First-principles data

Formula & Symmetry & Case & Functional & Calculated band gap Eg [eV] \\
\hline
USi2 & I41/amd & (100) surface, 7.7 Å film & HSE06 hybrid DFT & 0.00 \\